{"compound": "CeWO4Br", "space_group": "Pc", "method": "r2SCAN+U", "electrons per atom (filled shells, Ce 5d)": 1.1, "band centre from the valence band top (filled shells, Ce 5d) [eV]": -4.56, "electrons per atom (filled shells, Ce 4f)": 1.2, "band centre from the valence band top (filled shells, Ce 4f) [eV]": -0.25, "electrons per atom (filled shells, W 5d)": 3.0, "band centre from the valence band top (filled shells, W 5d) [eV]": -6.20}